We ran ωB97M-V//r2SCAN+rVV10 on an inhibitor layer of benzenethiol (bound by PhSH + OH* → C6H5S* + H2O) on amorphous HfO<sub>2</sub> with 6.7 OH/nm² (1.19 nm² cell) (remark: r2SCAN+rVV10 missed its lab check on layers' densities and losses; one patch of a glass that a learned potential made; the full layer is unfavourable at 200 °C and 100 Pa) and found that its areal density at saturation (limit: no sites left, or further molecules bound more than 0.7 eV less strongly than the first) is 4.2 molecules per nm².
When the gas-phase dissociative electron attachment e⁻ + SnCl2(NMe3) → SnCl(NMe3) + Cl⁻ is calculated with B2GP-PLYP-D3(BJ)//ωB97X-D3(BJ) (remark: not checked against measurements), the thermochemical onset at 0 K is 0.64 eV.
When the gas-phase dissociative ionization e⁻ + ZnMe(OSiH3) → ZnMe⁺ + SiH3O + 2 e⁻ is calculated with ωB97M-V//ωB97X-D3(BJ) (remark: not checked against measurements), the thermochemical onset at 0 K is 11.91 eV.
When the asymmetric 50.1° grain boundary (2 -3 0)/(-2 8 -7) (Σ39) in fcc Cu is calculated with DFT-PBEsol (remark: not checked against measurements; a lower structure may exist), the E<sub>GB</sub> is 0.99 J m-2.
We ran LAK ΔSCF on r2SCAN geometries on an O atom (bonded to 1 Al at 1.80 Å, 1 W at 2.01 Å and 1 Zr at 2.20 Å; bonded to the added Al; 1.9 Å into the orthorhombic Hf0.5Zr0.5O2 from the electrode's outer plane that the polarization points towards) at Al on Zr's site (3.1 Å into the orthorhombic Hf0.5Zr0.5O2 from the electrode's outer plane that the polarization points towards) in a stack of W(001)/orthorhombic Hf<sub>0.5</sub>Zr<sub>0.5</sub>O<sub>2</sub>/W(001) stack with 6.0 extra O atoms per nm² (remark: atoms' shifts narrowly missed their lab check; one small model of the interface; the stack has a lower, rebuilt form; the shift's zero is unsure by a few tenths of an eV) and found that its core-level O 1s binding-energy shift (relative to the mean line 3 to 5.5 Å from the metal in the orthorhombic Hf0.5Zr0.5O2 without the defect) is -0.50 eV.
When α-PbO<sub>2</sub>-phase TiO<sub>2</sub> with 2 Al on the Ti sublattice and 2 F on the O sublattice per 8-f.u. supercell (lowest arrangement found, stress-free) is calculated with DFT-PBEsol (remark: the same calculation in r2SCAN+rVV10 missed its lab check; these methods wrongly put other TiO2 phases below rutile; the α-PbO2-type cell's phonons weren't tested), the total energy with respect to the rutile phase is 14.2 meV per formula unit.
We ran ωB97X-D3(BJ) on the gas-phase abstraction Rh(MeCp)(chd) + H → Rh(cyclo[C(CH2)CHCHCHCH])(chd) + H2 (chd: 1,3-cyclohexadiene) and found that its molar activation entropy from infinitely separated reactants along the doublet reaction path at 1 bar and 298 K is -103.7 J/(mol K) and its ZPE correction to the doublet barrier height measured from the isolated reactants is -6.6 kJ/mol.
We ran B3LYP-D4/C-PCM on the second transition state in the aqueous cleavage of the Al-N bond of [Al(OH)3-NH2]⁻ (a cluster model of AlN in an alkali) by F⁻ (3 further explicit waters, etchant at 1 mol/L, a path on which the metal first binds the new group; at this point: Al-N breaks) (remark: continuum solvation is poor at so high a charge) and found that its Al(central)–N(leaving) bond length is 2.780 Å and its magnitude of the imaginary vibrational frequency is 109 1/cm.
When a Si-site vacancy in 3C-SiC (space group No. 216) (in its lowest form at each charge) is calculated with hybrid DFT (HSE06) (remark: the spin is unsure; not checked against measurements), the relaxation volume in charge state 0 is 3.7 Å³, the (dE_f/dε_∥)_min over orientations, (001) biaxial strain, tension positive, q = 0 is -96 meV/%, the biaxial strain coefficient of the defect formation energy ((001) plane, tensile positive), highest value over all orientations, charge state 0 is -58 meV/%, the dE_f/dε for uniaxial stress ∥ [110] (ε > 0 in tension, q = 0, min. over orientations) is -51 meV/% and the rate of change of the formation energy with uniaxial-stress tensile strain along [110], q = 0, highest value over orientations is -31 meV/%.
When the transition state of the gas-phase ligand exchange Si(CH3)3(N(CH3)2) + SiH2Cl2 → SiCl(CH3)3 + SiH2ClN(CH3)2 (singlet path) is calculated with ωB97X-D3(BJ), the Si-N distance (forming bond) is 1.84 Å and the Mayer's bond order for the nascent silicon-nitrogen bond is 0.81.
When a surface O atom (bonded to Ga and In, and to Si of the adsorbate; 0.1 Å below the adsorbate-free surface's top heavy atom) beside intact adsorbed Si2Cl6 on clean a-InGaZnO<sub>4</sub> slab (coverage 0.86 per nm²) is calculated with r2SCAN ΔSCF on r2SCAN+rVV10 geometries (remark: its lab check passed, but had no case like this; one small patch, and a learned potential made the glass; at best metastable, as a reacted form is lower), the O 1s BE (vs. E<sub>vac</sub> of the adsorbate-free surface, one-point calibration to experiment) is 537.71 eV, the ΔBE(O 1s) vs. the substrate peak is 1.67 eV, the O 1s initial-state shift vs. the substrate line is 1.26 eV and the core-hole screening contribution to the O 1s BE shift relative to the substrate signal is 0.41 eV.
When Pbca Hf<sub>0.5</sub>Zr<sub>0.5</sub>O<sub>2</sub> doped with 6.25% Al on the cation sublattice, with 1.56% charge-compensating plus 1.56% uncompensated vacancies on the O sublattice (stress-free, one quasi-random Hf15Zr15Al2O62 cell) is calculated with r2SCAN+rVV10, the ECN of Al is 4.9, the mean Al bond length is 1.907 Å, the ECN of Hf is 6.8, the mean Hf bond length is 2.131 Å, the ECN of Zr is 6.4 and the mean Zr bond length is 2.137 Å.
When an N atom (bonded to 2 H, and to Ti of the surface) of intact adsorbed NH2 on O-terminated TiN(111) (1 ML of O on the sites of the next N layer, with H on one third of the O atoms) (coverage 1.08 per nm²) is calculated with RPBE ΔSCF on r2SCAN+rVV10 geometries (remark: not checked against measurements; an idealized termination; at best metastable, as a reacted form is lower; a bond of the surface opens; the hole is probably overscreened in this small cell), the ΔBE(N 1s) vs. N bonded to 3 H in gas-phase NH<sub>3</sub>, after adding the work function Φ of the adsorbate-free surface is -3.43 eV.
When a near-interface N-Ga3 dangling bond for Al<sub>2</sub>SiO<sub>5</sub> on GaN(0001) (1.1 Å into the GaN from interface 2, the N face, (000-1), of GaN against Al2SiO5, total charge 0, reaction: N• + H2 → N-H + H) is calculated with RPBE (remark: one path at one site in one model; a doubtful saddle; no saddle lies above both ends; the released atom ends up bonded, not free; not checked against measurements), the apparent activation energy relative to the separated neutral dangling bond and gas-phase H<sub>2</sub> is 1.17 eV.
When C interstitial at the Σ27 boundary joining (1 -4 1) and (-11 -4 5) planes of two bcc Mo grains, asymmetric, misorientation 35.4° (site ranked 28 of 67 from the most stable by a learned potential, 0.79 solute atoms per nm²) is calculated with PBEsol + Landauer transport (remark: the same calculation in r2SCAN missed its lab check on pure metals' clean boundaries), the RA_doped − RA_clean is 0.021 fΩ m², the specific resistance is 0.929 fΩ m², the mean probability of electron backscattering into the (1 -4 1) grain for incidence from that grain is 54.3 %, the mean probability of electron backscattering into the (-11 -4 5) grain for incidence from that grain is 53.6 % and the conductance per area from the Landauer formula is 0.5804 ×10¹⁵ S/m².
We ran transition-state theory on HSE06-D3(BJ)//r2SCAN+rVV10 on the reaction O-SiMe2(NMe2)* + H2O → O-SiMe(NMe2)(OH)* + CH4 (co-reactant's ligand exchange; following O-H* + SiMe2(NMe2)2 → O-SiMe2(NMe2)* + HNMe2; the grafted Si is bonded to one O of the surface) on α-cristobalite SiO2(101) with 4.9 single silanols per nm² (1.63 nm² cell) (remark: r2SCAN+rVV10 missed its lab check on barriers; a higher saddle may lie on the way) and found that its log10 k (s⁻¹) for barrier crossing from the adsorbed state, 300 °C is -8.2 and its log10 k (s⁻¹) for barrier crossing from the adsorbed state, 400 °C is -5.1.
When wurtzite AlN co-doped with Mg (8.33% of cation sites) and Ti (8.33% of cation sites) ((0001) film at -1% biaxial strain, one quasi-random Al40Mg4Ti4N48 cell) is calculated with DFT (LDA) (remark: not checked against measurements), the static dielectric constant in the c-plane, strain-clamped is 8.78 and the static relative permittivity ε<sub>r</sub> along c at constant strain is 11.13.
We ran DFT (r2SCAN) on V_Ta-V_Si divacancy in Ta<sub>2</sub>Si (space group No. 140) (remark: not checked against measurements) and found that its migration volume along c is -3.6 Å³, its Vineyard attempt frequency along c is 140 THz and its absolute value of the imaginary vibrational frequency at the transition state for the jump along the c axis is 3.1 THz.
When Al substituting for Si at the 90° Shockley partial in Si (space group No. 227) (Burgers vector 1/6⟨112⟩, line along ⟨110⟩, glide plane (111), core structure: glide set, with the double-period reconstruction, one defect per 15.4 Å of line) is calculated with HSE06 on r2SCAN geometries (remark: the same calculation in r2SCAN missed its lab check), the E<sub>b</sub> to the dislocation (q = -1, E<sub>b</sub> > 0 attractive) is 0.51 eV.
We ran ωB97M-V//ωB97X-D3(BJ) on the process MnCl(CO)(g) + e⁻ → Mn(CO)(g) + Cl⁺(g) + 2e⁻ (remark: not checked against measurements; a ligand is only loosely held, with no true bond) and found that its thermochemical onset at 0 K is 16.91 eV.
We ran RPBE//rev-vdW-DF2 on CH<sub>3</sub>CCH* → CH<sub>3</sub>CC* + H* on the Sc/Si-terminated ScSi(010) surface (lattice constants c < a < b) (remark: not checked against measurements) and found that its surface reaction energy ΔE, each adsorbate in its own cell is -0.09 eV.
When the gas-phase EI fragmentation ReO<sub>3</sub>F + e⁻ → [ReO<sub>3</sub>]⁺ + F + 2e⁻ is calculated with r2SCAN-D4//ωB97X-D3(BJ) (remark: not checked against measurements), the thermochemical onset at 0 K is 16.11 eV.
When the reaction N-H* + RuCp2 → N-Ru(C5H5)* + CpH (RuCp2 = bis(cyclopentadienyl)ruthenium) at a full inhibitor layer of butanal (bound by butanal → C4H8O*; 0.9 per nm²) on a-Si<sub>3</sub>N<sub>4</sub> slab terminated by NH<sub>2</sub> (4.3 nm⁻²) and NH (4.3 nm⁻²) (1.16 nm² cell, gas at 10 Pa) is calculated with transition-state theory on r2SCAN+rVV10 (remark: not checked against measurements; its edge-sharing tetrahedra may be unusually reactive; one patch of a glass that a learned potential made; the slab has a lower form; with estimated vibrations), the activation energy of the reaction from the adsorbed state, from the local Arrhenius slope at 250 °C is 2.44 eV, the log10 of the frequency factor for reaction of the adsorbed molecule in s⁻¹ at 250 °C is 11.8, the log10 k<sub>fwd</sub> (k<sub>fwd</sub> in s⁻¹, adsorbed reactant) at 250 °C is -11.7, the lg(k<sub>rev</sub>/s⁻¹), T = 250 °C is 7.4, the Arrhenius activation energy for desorption of the gaseous product at 250 °C is 1.11 eV and the log10 of the product desorption prefactor in s⁻¹ (250 °C) is 18.4.
When a H-on-O substitution in cuprite Cu<sub>2</sub>O (with the pure elements as reservoirs) is calculated with rev-vdW-DF2 with HSE06 band edges (remark: not checked against measurements), the energy of defect formation with the Fermi level at the gap centre is 2.73 eV and the favored charge state for the Fermi level at the gap center is 1 e.
We ran r2SCAN ΔSCF on r2SCAN+rVV10 geometries on a surface O atom (bonded to H and 3 Al; donating an H bond to O; 0.1 Å below the adsorbate-free surface's top heavy atom) beside reacted hexafluoroacetylacetone (enol) (split into C5HF6O2 (on Al) and H (on O)) on clean α-Al<sub>2</sub>O<sub>3</sub>(0001) slab (coverage 0.73 per nm²) (remark: its lab check passed, but had no case like this; other products may be lower) and found that its O 1s BE (vs. E<sub>vac</sub> of the adsorbate-free surface, one-point calibration to experiment) is 538.16 eV, its ΔBE(O 1s) vs. the substrate peak is 2.82 eV, its O 1s initial-state shift vs. the substrate line is 2.08 eV and its core-hole screening contribution to the O 1s BE shift relative to the substrate signal is 0.74 eV.
We ran ωB97M-V//ωB97X-D3(BJ) on the gas-phase dissociation SnMe3(NSi2H6)⁻ → SnMe3⁻ + NSi2H6 (remark: not checked against measurements; the ion is at best metastable) and found that its E<sub>diss</sub> at 0 K is 2.19 eV.
When the reaction Ta(CH3C(CH2)CH3)Cl4* → TaCl4* + CH3C(CH2)CH3* on Al-terminated Al3Ta(110) is calculated with harmonic transition-state theory on optB88-vdW//rev-vdW-DF2 (remark: the same calculation in rev-vdW-DF2 missed its lab check on barriers; the program warned about an electronic state), the 300 °C reverse rate constant per site at unit coverages, log10(k/s⁻¹) is 0.8.
When gas-phase elimination of atomic fluorine from HfOF<sub>2</sub>⁺ yielding HfOF⁺ is calculated with ωB97M-V//ωB97X-D3(BJ) (remark: not checked against measurements), the E<sub>diss</sub> at 0 K is 3.95 eV.
We ran LAK ΔSCF on r2SCAN geometries on an In atom (neighbours O at 2.16, 2.16, 2.16, 2.18, 2.27 and 2.38 Å; nearest metal Ga at 2.97 Å; 2.6 Å from the defect) at interstitial H (charge +1; as a hydroxyl; nearest metals In at 2.6 Å, In at 2.7 Å, Zn at 2.7 Å, Zn at 2.8 Å and Zn at 3.0 Å) in amorphous In-Ga-Zn-O (In:Ga:Zn = 2:1:2) (remark: not checked against measurements; a learned potential made the glass; without the cell's charged background, about 0.2 eV higher per unit of positive charge) and found that its ΔE<sub>B</sub>(In 3d) with respect to the pristine-film In average is 0.25 eV.
We ran B3LYP-D4/C-PCM on the aqueous cleavage of the Hf-O bond of Hf(OH)3-OTi(OH)3 (a cluster model of doped or mixed HfO2) by acid hydrolysis with H3O⁺ (3 further explicit waters, etchant at 1 mol/L, hydrolysis) (remark: this method missed its lab check; the metal has fewer neighbors than in many solids, so may react far more easily than its film; the metal may hold too few waters; ωB97M-V's barriers on metals are below measured ones; forms with a further bridge, which can be much lower, were left out) and found that its free energy rise between the two structures that determine the ωB97M-V barrier (25 °C) is 66.1 kJ/mol.
When H-decorated O vacancy near the interface of amorphous Al<sub>2</sub>O<sub>3</sub> on amorphous InGaZnO<sub>4</sub> (2.4 Å into the amorphous InGaZnO4 from interface 1) is calculated with TASK (remark: one site in one model; one charge is only metastable; the glass itself may hold the carrier; the passivant doesn't stay bonded at the defect; its depth differs with its charge; the same calculation in HSE06 missed its lab check), the (+2/+1) charge transition level above the a-InGaZnO<sub>4</sub> VBM is -0.64 eV.
When layer-ordered wurtzite GaN with Sc on 16.7% of cation sites, all in every second (0001) cation layer (stress-free, Ga40Sc8N48 cell) is calculated with r2SCAN+rVV10 (remark: not checked against measurements), the piezoelectric coupling coefficient k<sub>t</sub>^2 is 3.5 %.